HSE06 gives the (001) surface of YFeF6 in Fm-3m (4.1 Å film) an average distance from each atom to its closest neighbor of 1.952 angstrom, a slab thickness d between the centres of the outermost atoms of 3.618 angstrom and a min. internuclear distance of 1.809 angstrom. r2SCAN gives the (1 0 1) surface of Ru₄CuAl₅ in P4/m, No. 83 (11.0 Å thin film) an average distance from each atom to its closest neighbor of 2.491 angstrom, a slab thickness d between the centres of the outermost atoms of 10.11 angstrom and a min. internuclear distance of 2.389 angstrom. r2SCAN predicts that the (0 0 1) surface of LaY₄P₅ in Immm, No. 71 (10.0 Å thin film) has an average distance from each atom to its closest neighbor of 2.784 angstrom, a slab thickness d between the centres of the outermost atoms of 8.217 angstrom and a min. internuclear distance of 2.699 angstrom. r2SCAN gives the (112̄0) surface of lanthanum lutetium oxide in P3m1, No. 156 (5.6 Å thin film) an average distance from each atom to its closest neighbor of 2.180 angstrom, a slab thickness d between the centres of the outermost atoms of 4.568 angstrom and a min. internuclear distance of 2.006 angstrom. r2SCAN+D3(BJ) gives a 2D sheet of TeAsCl in P3m1, No. 156 (3-layer-thick film) an average distance from each atom to its closest neighbor of 2.743 angstrom, a thickness between the outermost atoms of 15.74 angstrom and an average spacing between adjacent layers of 6.295 angstrom. r2SCAN gives the (110) surface of HfPdZn4 in P4/mmm (10.6 Å film) an average distance from each atom to its closest neighbor of 2.647 angstrom, a slab thickness d between the centres of the outermost atoms of 8.799 angstrom and a min. internuclear distance of 2.579 angstrom. r2SCAN gives the (1 0 0) surface of SrCuZn₃ in Cmcm, No. 63 (6.0 Å thin film) an average distance from each atom to its closest neighbor of 2.601 angstrom, a slab thickness d between the centres of the outermost atoms of 5.621 angstrom and a min. internuclear distance of 2.402 angstrom. r2SCAN gives the (1 1 0) surface of Ta₄WCr in P4/mmm, No. 123 (6.7 Å thin film) an average distance from each atom to its closest neighbor of 2.664 angstrom, a slab thickness d between the centres of the outermost atoms of 4.468 angstrom and a min. internuclear distance of 2.583 angstrom. HSE06 predicts that the (100) surface of MgZn2Te3 in I-4m2 (4.4 Å film) has an average distance from each atom to its closest neighbor of 2.606 angstrom, a slab thickness d between the centres of the outermost atoms of 2.981 angstrom and a min. internuclear distance of 2.571 angstrom. PBEsol predicts that the (1 0 0) surface of Fe₂ZrSi₂ in I4/mmm, No. 139 (7.6 Å thin film) has an average distance from each atom to its closest neighbor of 2.344 angstrom, a slab thickness d between the centres of the outermost atoms of 5.935 angstrom and a min. internuclear distance of 2.189 angstrom. r2SCAN predicts that the (101̄1) surface of MgPd₆Ga₈ in R3̄, No. 148 (11.8 Å thin film) has an average distance from each atom to its closest neighbor of 2.504 angstrom, a slab thickness d between the centres of the outermost atoms of 10.63 angstrom and a min. internuclear distance of 2.481 angstrom. PBEsol gives a film with its surfaces parallel to the (001) planes of molybdenum disilicide (about 8 Å thick, with arsenic in place of the outermost silicon) an average distance from each atom to its closest neighbor of 2.608 angstrom, a thickness between the outermost atoms of 6.703 angstrom and a distance from a substituent to the closest unsubstituted atom of the slab of 2.667 angstrom. r2SCAN gives the (0 1 0) surface of Zr₂Ti₃N₅ in Immm, No. 71 (8.8 Å thin film) an average distance from each atom to its closest neighbor of 2.110 angstrom, a slab thickness d between the centres of the outermost atoms of 6.894 angstrom and a min. internuclear distance of 2.024 angstrom. PBEsol gives a film with its surfaces parallel to the (112̄0) planes of RuCo₂PtAl₄ (film thickness ~8 Å, {110}-oriented with respect to the parent cubic axes, Ge in place of the outermost Al) an average distance from each atom to its closest neighbor of 2.482 angstrom, a thickness between the outermost atoms of 6.693 angstrom and a distance from a substituent to the closest unsubstituted atom of the slab of 2.507 angstrom. r2SCAN predicts that the (1 0 0) surface of CaMg₅La₂ in I4/mmm, No. 139 (5.0 Å thin film) has an average distance from each atom to its closest neighbor of 3.148 angstrom, a slab thickness d between the centres of the outermost atoms of 4.503 angstrom and a min. internuclear distance of 3.037 angstrom. r2SCAN gives the (112̄0) surface of HfTi₃C₂N₂ in R3m, No. 160 (4.6 Å thin film) an average distance from each atom to its closest neighbor of 2.059 angstrom, a slab thickness d between the centres of the outermost atoms of 3.236 angstrom and a min. internuclear distance of 1.924 angstrom.